HfS3 [No. 11] by PBE0 => calculated widest gap near the Fermi level 2.559 eV, calculated gap between filled and empty levels 2.559 eV; vs expt.: optical gap 2.8 eV (ZrSe3 type, optical absorption)
BiZnFr(11-20) surface [No. 187], 11.7 Å thick layer by HSE06 => ionization energy 3.66 eV
Ca4MgS5 [Immm], neutral Ca vacancy (site 2 of 2), 30-atom cell, from the pure elements by PBEsol (remark: doubtful) => formation energy 7.48 eV
Sc3GaAl2N6 [P3m1], P substituting for N (site 6 of 6), 1 in 18 by rVV10 (remark: doubtful: it includes the strain energy of another functional's geometry) => substitution energy 1.62 eV
K4H3F [No. 139] by HSE06 => formation energy -0.86 eV per atom
ordered Mg2Al0.5Ga1.5S5 [No. 8] by rev-vdW-DF2 => electron effective mass 0.23 electron masses
Pt2Pd3 [I4/mmm], neutral Pd vacancy (next to 4 Pd and 8 Pt), 25-atom cell, Pd-rich by PBEsol => formation energy 1.27 eV
Al5Cu4Rh(110) surface [No. 83], 13.9 Å thick layer by r2SCAN (remark: doubtful) => density of states within about 0.2 eV of the Fermi level 0.299 states/eV per atom
InCuPtHf [No. 216], O_i[0], 32-atom supercell by BEEF-vdW => density of states within about 0.4 eV of the Fermi level 0.331 states/eV per atom
YScTe [P4/nmm] by r2SCAN => density of states within about 0.2 eV of the Fermi level 0.880 states/eV per atom
Cu3SbTe4 [No. 121], Ag_Cu (site 2 of 2), site fraction 1/12 by rev-vdW-DF2 => density of states within about 0.4 eV of the Fermi level 0.426 states/eV per atom
B8 MgTe, Bi_Mg, site fraction 1/24 by PBEsol (remark: doubtful) => substitution energy 2.42 eV